First-principles data

perovskite (SrZrO₃)_8 cell with Bi occupying 1 and Na occupying 1 of the Sr positions, lowest-energy config. found, stress = 0, SG P1, pseudocubic a ≤ b ≤ c | r2SCAN+rVV10 (remark: not checked against measurements; functionals give different space groups; the cell is polar, so this may be a frozen ferroelectric's response; includes local shifts around the defects) | ionic dipole moment per unit volume from formal charges: 8.9 μC cm⁻²